First-principles data

1. α-Al2O3 in R-3c, Ca on Al's site next to Ca on Al's site, in its lowest form at each charge: DD-r²SCAN (remark: not checked against measurements) minimum principal component of the elastic dipole tensor for q = 0 (positive = expansive) 31.0 eV, intermediate eigenvalue of the elastic dipole tensor in charge state 0 (positive for lattice expansion) 42.9 eV, largest principal value of the elastic dipole tensor in charge state 0 (positive for lattice expansion) 54.3 eV
2. grain boundary diffusion of Co along the Σ3(111)[1-10] symmetric tilt boundary of fcc Cu: PBEsol (remark: the same calculation in r2SCAN missed its lab check) solute segregation energy from the preferred site in bulk copper (negative for binding) 0.01 eV
3. α-cristobalite SiO2(101) with 4.9 single silanols per nm², band of the C-H stretch of CH bonded to two C and Ru (5 modes per cell) at the reacting site before the step O-Ru(C5H5)* + H2O + H2O → O-Ru(OH)* + CpH + H2O (earlier: RuCp2 binds at O-H and loses Cp as CpH), 1.6 nm² cell: rev-vdW-DF2 bond length averaged over the stretching bonds 1.090 Å
4. 4H-SiC, phosphorus-on-silicon substitution neighboring a magnesium-on-silicon substitution, lowest-energy structure taken separately for each charge: HSE06 (remark: not checked against measurements) relaxation volume for q = +1, EF at the VBM 4.7 Å^3, relaxation volume in charge state +1 with the Fermi level at the conduction band minimum 5.1 Å^3, change in formation energy per unit tensile biaxial strain in the (001) plane for charge state +1 with the Fermi level at the valence band maximum -181 meV/%, dE_f/dε for uniaxial stress ∥ [100] (ε > 0 in tension, q = +1, EF = E_VBM, min. over orientations) -102 meV/%, maximum strain derivative of the defect formation energy over orientations, uniaxial tension along [100], charge state +1, Fermi level at the VBM -41 meV/%